Calculated properties

Calculations on KMg$_{4}$SbBi$_{2}$ [P4/mmm] (uniaxial [001] strain of +0.8%) with DFT (PBEsol) yield a strain energy of 0.209 meV/atom and a σ$_{uniaxial}$ (tensile > 0) of 0.270 GPa.